Ag2Se2O7 (C2/m) / r²SCAN / hole mass along the b-axis: 0.88 m_0 / m*h (18° off [101]): 1.5 m_0 / m*h (3° off [10−1]): 48 m_0
RaTc2P2 (I4/mmm) / r²SCAN / dNN(Tc–P): 2.36 Å / dNN(Ra–P): 3.50 Å
SrRhZn (P4/nmm) / r²SCAN / volume: 23.6 Å³ per atom
LaPdGa (P-62m) / r²SCAN / worst-axis ρ0λ: 24.9 ×10⁻¹⁶ Ω m²
Ca2PuO6 (Pnnm) / r2SCAN shifted to the HSE06 gap / calculated absorption threshold measured from the band-gap energy: 0.11 eV / E_onset (direct absorption, α = 10/μm): 2.78 eV / α_direct at λ = 589 nm: 0.00 per μm / ideal PCE at 0.5 μm absorber thickness (direct transitions only): 11.1 %
Ba2FeAs2O6 (C2/m) / r2SCAN+U / net magnetic moment μ: 0.36 μB/atom
In9Sn2Bi (P4/mmm) / r²SCAN / L* (CIELAB colour): 94 / color coordinate a*: -1 / b* (CIELAB color): 1 / CIE 1976 a,b chroma: 1
Y2Pd12Ga7 (P-3) / r²SCAN / worst-axis ρ0λ: 21.2 ×10⁻¹⁶ Ω m²
InSn (P21/m) / r²SCAN / In 5s electron count per atom (filled states): 1.3 / centroid of the occupied In 5s PDOS (EF = 0): -4.87 eV / In 5p electron count per atom (filled states): 1.8 / centroid of the occupied In 5p PDOS (EF = 0): -3.42 eV / Sn 5s electron count per atom (filled states): 1.5 / centroid of the occupied Sn 5s PDOS (EF = 0): -6.78 eV
NiZrTeO6 (P-31c) / r2SCAN+U / size of the O NMR quadrupolar coupling CQ: 6.81 MHz / frequency of the uppermost O NQR line: 1.96 MHz
Mg2NiSn (P63/mmc) / r²SCAN / average partial charge on magnesium by Bader partitioning: 1.49 e / average partial charge on nickel by Bader partitioning: -2.02 e / average partial charge on tin by Bader partitioning: -0.97 e
Sc3Hf4Zr (Pmm2) / r²SCAN / volume: 22.8 Å³ per atom
Y2Ni4ZnGe3 (P-4m2) / r²SCAN / free-carrier plasma energy without interband screening: 4.29 eV / minimum Drude plasma frequency over polarization directions: 3.38 eV / lowest plasmon excitation energy: 16.01 eV / quasi-static Q_LSPR (−ε1/ε2) at 633 nm: 0.22 / absorptance averaged over the solar spectrum in the opaque limit: 41 % / fraction of daylight transmitted by a 10-nm-thick film: 35 %
NbWCrMn (F-43m) / r²SCAN / mean Nb Bader volume: 13.4 Å^3 / mean W Bader volume: 17.6 Å^3 / mean Cr Bader volume: 11.7 Å^3 / mean Mn Bader volume: 12.7 Å^3
EuPuF6 (R-3m) / r2SCAN+U / reflectance (λ = 450 nm): 3 % / reflectance (λ = 550 nm): 4 % / reflectance (λ = 633 nm): 2 % / reflectance (λ = 650 nm): 3 %
AuZn13 (C2/m) / r²SCAN / theoretical density: 8.42 g/cm3